Computed values

Calculations on Co2Se [No. 63] with r2SCAN+rVV10 yield a distance between nearest cobalt atoms of 2.33 Å and a minimum cobalt–selenium bond distance d_min of 2.35 Å.